With AM05, we obtain for the Rh-Pd-Au compound RhPd3Au5 (Imm2) (remark: doubtful: it includes the strain energy of another functional's geometry) a RhPd8–RhAu8 mixing energy (I4/mmm endmembers as reference) of -32.60 meV atom⁻¹.